Calculated properties

Ba2RhPd3Sb4 (P-4m2) by r²SCAN => nearest neighbours (Pd–Sb) 2.69 Å, nearest neighbours (Rh–Sb) 2.69 Å, nearest neighbours (Ba–Rh) 3.56 Å
RbAg2Sc3Te6 (C2/m) by r2SCAN+rVV10 => nearest neighbours (Ag–Te) 2.77 Å, nearest neighbours (Sc–Te) 2.86 Å, nearest neighbours (Rb–Te) 3.84 Å
Y2NiP (Amm2) by r²SCAN => nearest neighbours (Ni–P) 2.47 Å, nearest neighbours (Y–Ni) 2.88 Å, nearest neighbours (Y–P) 2.88 Å
monoclinic Bi2 Cs1 O4 Rb1 (C2) by r²SCAN => nearest neighbours (Bi–O) 2.08 Å, nearest neighbours (Rb–O) 2.91 Å, nearest neighbours (Cs–O) 2.94 Å
Cs2AgCrS4 (Fddd) by r2SCAN+rVV10 => nearest neighbours (Cr–S) 2.15 Å, nearest neighbours (Ag–S) 2.49 Å, nearest neighbours (Cs–S) 3.44 Å
monoclinic As4 Cu2 Hf1 Pd2 Zr2 (Pm) by r²SCAN => nearest neighbours (Cu–As) 2.39 Å, nearest neighbours (Pd–As) 2.48 Å, nearest neighbours (Zr–As) 2.65 Å, nearest neighbours (Hf–As) 2.74 Å
trigonal potassium hexafluorotechnetate(IV) (P-3m1) by r²SCAN => nearest neighbours (Tc–F) 1.94 Å, nearest neighbours (K–F) 2.77 Å
cubic Ag1 F6 Pb1 Rb2 (Fm-3m) by r²SCAN => nearest neighbours (Ag–F) 2.27 Å, nearest neighbours (Pb–F) 2.29 Å, nearest neighbours (Rb–F) 3.22 Å
tetragonal Al4 Ir3 La2 Zn1 (P-4m2) by r²SCAN => nearest neighbours (Ir–Al) 2.52 Å, nearest neighbours (Zn–Al) 2.52 Å, nearest neighbours (La–Ir) 3.23 Å
rhombohedral Br8 Ce1 Co2 Cs1 (R-3) by r2SCAN+U+rVV10 => nearest neighbours (Co–Br) 2.34 Å, nearest neighbours (Ce–Br) 2.92 Å, nearest neighbours (Cs–Br) 3.86 Å
trigonal Al2 O8 Pb1 Ti2 (P-3) by r²SCAN => nearest neighbours (Al–O) 1.74 Å, nearest neighbours (Ti–O) 1.75 Å, nearest neighbours (Pb–O) 2.61 Å
orthorhombic Ge1 La2 Ni2 (Immm) by r²SCAN => nearest neighbours (Ni–Ge) 2.59 Å, nearest neighbours (La–Ni) 2.92 Å
tetragonal In3 Zn1 Zr12 (P4/mmm) by r²SCAN => nearest neighbours (Zr–Zn) 3.07 Å, nearest neighbours (Zr–Zr) 3.07 Å, nearest neighbours (Zr–In) 3.14 Å
K2MnBr4Cl2 (C2/m) by r2SCAN+U+rVV10 => nearest neighbours (Mn–Cl) 2.28 Å, nearest neighbours (Mn–Br) 2.48 Å, nearest neighbours (K–Cl) 3.20 Å
tetragonal B2 La3 P3 Rh2 (I4/mmm) by r²SCAN => nearest neighbours (B–P) 1.98 Å, nearest neighbours (Rh–B) 2.23 Å, nearest neighbours (La–P) 2.91 Å
K2Pu3O6 (C2/m) by r²SCAN => nearest neighbours (Pu–O) 2.27 Å, nearest neighbours (K–O) 2.85 Å
rhombohedral Co10 Fe1 Mn4 Si5 (R-3m) by r²SCAN => nearest neighbours (Fe–Co) 2.38 Å, nearest neighbours (Co–Si) 2.39 Å, nearest neighbours (Mn–Co) 2.42 Å
tetragonal Ru1 Sc4 Zn1 (P4/mmm) by r²SCAN => nearest neighbours (Sc–Ru) 2.75 Å, nearest neighbours (Sc–Zn) 2.85 Å
cubic Ga1 Mg3 N1 (Pm-3m) by r²SCAN => nearest neighbours (Mg–N) 2.13 Å, nearest neighbours (Mg–Ga) 3.01 Å
hexagonal Sc6 Te2 W1 (P-62m) by r²SCAN => nearest neighbours (Sc–W) 2.71 Å, nearest neighbours (Sc–Te) 3.01 Å
monoclinic Ba2 Np1 O6 Pu1 (C2/m) by r2SCAN+U => nearest neighbours (Np–O) 2.24 Å, nearest neighbours (Pu–O) 2.24 Å, nearest neighbours (Ba–O) 2.70 Å
monoclinic Br4 O2 Pu1 Rb2 (C2/m) by r2SCAN+rVV10 => nearest neighbours (Pu–O) 1.73 Å, nearest neighbours (Pu–Br) 2.83 Å, nearest neighbours (Rb–Br) 3.46 Å
monoclinic Ca3 Pd1 Sr1 (Pm) by r²SCAN => nearest neighbours (Ca–Pd) 2.92 Å, nearest neighbours (Sr–Pd) 3.11 Å, nearest neighbours (Ca–Ca) 3.62 Å
cubic Be2 Cs1 H5 (P4132) by r²SCAN => nearest neighbours (Be–H) 1.38 Å, nearest neighbours (Cs–H) 3.00 Å